{"compound": "two-atom system of uncharged Cu and Re in free space", "system": "ΔE = E_pair − ΣE_atom, lowest electronic state identified", "method": "scalar-relativistic LDA", "remark": "not checked against measurements; lacks spin-orbit coupling, which matters here", "interaction energy (1.6 Å apart) [eV]": 6.590, "interaction energy (1.8 Å apart) [eV]": 0.942, "interaction energy (2 Å apart) [eV]": -1.319, "interaction energy (2.2 Å apart) [eV]": -2.036}
{"compound": "aqueous conversion of [ReO2(O2)(OH)(H2O)] (roughly octahedral, singlet, ligand bound by 2 O) to [ReO3(HO2)] (tetrahedral, singlet, ligand bound by 1 O, protonated at O)", "system": "balanced by liquid water; ligand, in any protonation state: peroxide", "method": "ωB97M-V/SMD//B3LYP-D4 with no outer waters", "remark": "not checked against measurements", "standard Gibbs energy change at 25 °C [kJ/mol]": -6.5}
{"compound": "cyclo[CCH(O)CHCCHCH] adsorbed on W(110)", "method": "rev-vdW-DF2", "net Bader charge on the adsorbate [e]": -2.33, "work function change on adsorption (one adsorbate per 1.14 nm²) [eV]": -0.47, "highest harmonic wavenumber of the adsorbate [cm-1]": 3010}
{"compound": "elementary step AlH₂Br* → AlHBr* + H* on the Al-terminated (110) surface of γ-TiAl", "method": "rev-vdW-DF2", "remark": "this method puts whole depositions too far uphill; a bond is so stretched that an adsorbate may be little more than its pieces", "reaction energy (each species adsorbed separately) [eV]": -0.27}
{"compound": "ZnGaInO₄", "space_group": "P2/m, #10", "system": "interstitial O, Ga and Zn ordered in rows, charge +1, spin 1/2, about Cs symmetry, nucleus: O with 1 O at 1.31 Å and 2 In at 2.27 Å, part of the defect, 1.31 Å from the atom with the most spin", "method": "r2SCAN on HSE06 geometries", "remark": "the state is in doubt; in a test radical the isotropic part was over 25% off the all-electron value", "isotropic ¹⁷O hyperfine coupling a [MHz]": -55.4, "axial ¹⁷O hyperfine coupling b (A∥ = a + 2b) [MHz]": -73.0}
{"compound": "monoclinic HfO2(010) between W(110) electrodes", "system": "O atom (bonded to 4 Hf at 2.10 to 2.35 Å; 3.9 Å into the monoclinic HfO2(010) from the electrode's outer plane) in a stack", "method": "PBEsol ΔSCF on r2SCAN geometries", "remark": "atoms' shifts narrowly missed their lab check; one small model of the interface; the shift's zero is unsure by a few tenths of an eV", "core-level O 1s binding-energy shift (relative to the mean line 3 to 5.5 Å from the metal in the monoclinic HfO2(010)) [eV]": 0.26, "initial-state part of the O 1s shift (relative to the mean line 3 to 5.5 Å from the metal in the monoclinic HfO2(010)) [eV]": 0.38, "final-state (screening) part of the O 1s shift (relative to the mean line 3 to 5.5 Å from the metal in the monoclinic HfO2(010)) [eV]": -0.12}
{"compound": "In-Ga-Zn oxide (amorphous, 4:1:1 metal atomic ratio)", "system": "O atom (bonded to 2 In and 2 Ga; 3.69 Å from the defect) at an O vacancy (charge +2; the missing O was bonded to 3 In and 1 Zn; nearest metals Zn at 2.1 Å, In at 2.4 Å, In at 2.7 Å, In at 2.8 Å and Ga at 3.2 Å)", "method": "HSE06 on r2SCAN geometries", "remark": "such values missed their lab check; a learned potential made the glass; includes a lasting rearrangement of the glass", "quadrupole coupling C_Q of ¹⁷O [MHz]": 3.61}
{"compound": "β-Si3N4(0001) with 6.0 OH and 6.0 NH per nm², carrying the product of O-H* + Ru(tmm)(CO)3 → O-Ru(CO)3(tmm·H)*", "system": "reaction Ru(CO)3(tmm·H)* + H2 → Ru(CO)2(tmm·H)(H2)* + CO, surface cell area 1.50 nm²", "method": "r2SCAN+rVV10", "remark": "not checked against measurements; a lower path may exist; the ligand could probably leave far faster unaided; the slab has a lower form", "activation barrier (from the adsorbed state) [eV]": 1.19, "transition-state energy (relative to the separated reactants) [eV]": 1.11}
{"compound": "shorted BaTiO₃-based FeCAP (P4mm phase, (001) orientation) with Cr(001) electrodes", "system": "16 cation planes thick, ending in TiO2 below and BaO above, bcc Cr strained to fit the film, single domain, polarized away from the top interface", "method": "r2SCAN+rVV10", "remark": "the same calculation in HSE06 missed its lab check; an interface reacted; carriers spilled into the film in r2SCAN+rVV10, so barriers and fields reflect a pinned band edge, not the interface", "electron barrier (interface that the polarization points away from) [eV]": -0.44, "electron barrier (interface that the polarization points toward) [eV]": 0.01, "hole barrier (interface that the polarization points away from) [eV]": 2.67, "hole barrier (interface that the polarization points toward) [eV]": 2.23}
{"compound": "Al-doped t-Hf₀.₅Zr₀.₅O₂ (P42/nmc) with 6.25% cation substitution, 1.56% charge-compensating and 1.56% uncompensated O vacancies per O site", "system": "fully relaxed, single Hf₁₅Zr₁₅Al₂O₆₂ SQS", "method": "r2SCAN+rVV10", "remark": "this method missed its lab check", "energy relative to the polar Pca21 phase [meV per formula unit]": 22.2}
{"compound": "4H-SiC", "system": "Si-site Fe, 4H polytype, charge -1, spin 5/2, on the hexagonal site of Si, about C3v symmetry, nucleus: Si with 4 C at 1.84 to 1.90 Å, 3.08 Å from the atom with the most spin, mean of 6 alike", "method": "DD-PBE0 on HSE06 geometries", "remark": "the isotropic part lacks core polarization", "isotropic ²⁹Si hyperfine coupling a [MHz]": -4.24, "axial ²⁹Si hyperfine coupling b (A∥ = a + 2b) [MHz]": -0.61}
{"compound": "gas-phase reaction Al(CH3)3 + SiH(OSiH3)3 → AlH(CH3)2 + Si(CH3)(OSiH3)3", "system": "second reactant: a molecular model of a hydride; surface modeled: silica", "method": "transition-state theory with Eckart tunneling on ωB97M-V//ωB97X-D3(BJ)", "remark": "not checked against measurements", "log10 of the rate constant in cm³ molecule⁻¹ s⁻¹ (100 °C, high-pressure limit)": -27.8, "log10 of the rate constant in cm³ molecule⁻¹ s⁻¹ (200 °C, high-pressure limit)": -25.3, "log10 of the rate constant in cm³ molecule⁻¹ s⁻¹ (300 °C, high-pressure limit)": -23.6, "log10 of the rate constant in cm³ molecule⁻¹ s⁻¹ (400 °C, high-pressure limit)": -22.4}
{"compound": "an O vacancy in a stack of amorphous Al2O3 between TiN(001) electrodes", "system": "3.5 Å from the electrode's outer plane at interface 2, in the amorphous Al2O3, at a site bonded to 3 Al, 8.6×10¹³ per cm²", "method": "LAK", "remark": "one site in one model; not checked against measurements", "formation energy at the electrode's Fermi level (against O2 molecules) [eV]": 6.37, "scavenging energy to move this site's O into the electrode (negative if favourable) (on an inner site of the electrode's N, which is pushed towards the interface or into it) [eV]": 6.94, "scavenging energy to move this site's O into the electrode (negative if favourable) (in a vacancy of N that the electrode already has) [eV]": 1.87, "energy to move this site's O to the nearer interface (negative if favourable) [eV]": 1.69}
{"compound": "amorphous TiO₂ with 4.1 OH/nm²", "system": "reaction [C4H10O3P]* + Ru(tmm)(CO)3 → [C4H10O3P]Ru(tmm)(CO)2* + CO (Ru(tmm)(CO)3 = tricarbonyl(trimethylenemethane)ruthenium) at a full inhibitor layer of butylphosphonic acid (bound by BuPO3H2 + OH* → PC4H10O3* + H2O; 3.4 per nm²), less one molecule per cell,, lateral cell area 1.46 nm², under 10 Pa of gas", "method": "transition-state theory on r2SCAN+rVV10", "remark": "not checked against measurements; a lower path may exist; a spectator ligand has slipped on or left its metal; from a constrained structure, not a true saddle; one patch of a glass that a learned potential made; the constraint may raise the top; the reference layer relaxed to a lower form; the true top may be higher; with estimated vibrations", "log10 of the net rate per site in s⁻¹, ignoring competing reactions (150 °C)": -18.3, "log10 of the net rate per site in s⁻¹, ignoring competing reactions (250 °C)": -15.0, "log10 of the net rate per site in s⁻¹, ignoring competing reactions (350 °C)": -12.7}
{"compound": "fluorinated monoclinic ZrO₂(-111) surface at a F coverage of 18.0 nm⁻²", "system": "reaction Zr(hfac)3* + F* + Hhfac(g) → Zr(hfac)4* + HF(g) at a top Zr atom (originally bonded to already come out onto the surface, 6.4 Å from its site, and has 6 F), on a reconstructed surface, cell area 1.33 nm²", "method": "ωB97M-V//r2SCAN+rVV10", "remark": "not checked against measurements; crowded by its periodic images; the surface has many rebuilt forms, and lower ones may exist; the surface is metastable, as it has a lower form", "reaction energy of the ligand's uptake [eV]": 0.60}
{"compound": "an isolated pair of neutral Sc and Lu atoms", "system": "lowest electronic state found, relative to the separate atoms", "method": "scalar-relativistic Hartree-Fock", "remark": "not checked against measurements", "interaction energy (0.3 Å apart) [eV]": 8469.8, "interaction energy (0.35 Å apart) [eV]": 5637.1, "interaction energy (0.4 Å apart) [eV]": 3857.1, "interaction energy (0.45 Å apart) [eV]": 2680.4, "interaction energy (0.5 Å apart) [eV]": 1907.1, "interaction energy (0.6 Å apart) [eV]": 1039.9}
{"compound": "single Co atom on freestanding 1T-ZrS₂ monolayer with two S vacancies at nearest sites on opposite faces", "method": "rev-vdW-DF2 on r2SCAN+rVV10 geometries", "remark": "not checked against measurements; the empty opening is metastable", "barrier to pass through the sheet from where it lands [eV]": 1.61}
{"compound": "polar o-phase (Pca21) ZrO₂ (100) film with 6 layers of metal ions and vacuum on both sides", "system": "P ∥ c, 4 H₂O(ads) per face, 26 Å² cell", "method": "HSE06 on r2SCAN+rVV10 geometries", "remark": "not checked against measurements; some molecules are loosely bound and turn easily; sensitive to the arrangement of H; the k-mesh can miss a band edge", "ionisation energy (face with the higher vacuum level) [eV]": 8.15, "ionisation energy (face with the lower vacuum level) [eV]": 6.58, "electron affinity (face with the higher vacuum level) [eV]": 2.54, "electron affinity (face with the lower vacuum level) [eV]": 0.97, "calculated band gap (counting any surface states) [eV]": 5.60}
{"compound": "Sn(NO₃)₄(cr)", "system": "molecular crystal, sp. gr. P21/c, Z(primitive) = 4", "method": "rev-vdW-DF2", "remark": "this method missed its lab check on differences between like compounds; melting and decomposition are ignored; this functional's sublimation energies depend on the pseudopotentials", "log10 of the vapor pressure in Pa (-25 °C)": -0.5, "log10 of the vapor pressure in Pa (25 °C)": 2.3, "log10 of the vapor pressure in Pa (75 °C)": 4.2, "sublimation temperature at a vapor pressure of 1 Torr [K]": 295}
{"compound": "Eu-doped polar orthorhombic HfO₂ (Pca2₁) with Eu on 6.25% of cation sites and charge-compensating vacancies on 1.56% of O sites", "system": "fully relaxed, single Hf₃₀Eu₂O₆₃ SQS", "method": "r2SCAN+rVV10", "volume per cation site [Å³]": 33.59, "mean polar displacement of the anions from their fluorite sites [Å]": 0.275}
{"compound": "an adlayer of dmpd on Ru(10-11)", "system": "1.59 nm² cell, dmpd: 2,4-dimethylpentadienyl", "method": "RPBE//rev-vdW-DF2", "remark": "not checked against measurements", "mean formation energy per adsorbate (0.6 per nm², against CH4(g) and H2(g)) [eV]": 6.58, "mean formation energy per adsorbate (1.3 per nm², against CH4(g) and H2(g)) [eV]": 6.68, "mean formation energy per adsorbate (1.9 per nm², against CH4(g) and H2(g)) [eV]": 6.97, "mean formation energy per adsorbate (2.5 per nm², against CH4(g) and H2(g)) [eV]": 7.37}
{"compound": "the gas-phase dissociation Ta(NtBu)H3 → TaH3 + NtBu", "method": "PBE0-D3(BJ)//ωB97X-D3(BJ)", "remark": "not checked against measurements", "bond dissociation energy at 0 K [eV]": 6.47}
{"compound": "Hf-substituted anatase TiO₂ (1 Hf on Ti sites per 8 formula units)", "system": "(001) film at +2% biaxial strain, space group P2, the ideal anatase cell's axes a ≤ b, single domain at 0 K and fixed strain", "method": "DFT (PBEsol)", "remark": "the same calculation in r2SCAN+rVV10 missed its lab check; the cell is polar, so this may be a frozen ferroelectric's response", "permittivity between fields of ±1 MV/cm (normal to the film)": 34.7, "polarization induced by 1 MV/cm (normal to the film) [μC/cm²]": 2.98, "energy density stored at 1 MV/cm (normal to the film) [J/cm³]": 1.50}
{"compound": "low-cristobalite SiO₂(101) (single-silanol coverage: 4.9 nm⁻²)", "system": "band of the O-H stretch of OH bonded to Si (one mode per cell) at the reacting site after the step O-SiH2I* + H2O → O-SiH2(OH)* + HI (earlier: SiH2I2 binds at O-H and loses I as HI), 1.6 nm² surface cell", "method": "DFT (PBEsol)", "remark": "such values missed their lab check in r2SCAN+rVV10; the product may have lower forms", "harmonic wavenumber [cm-1]": 3643}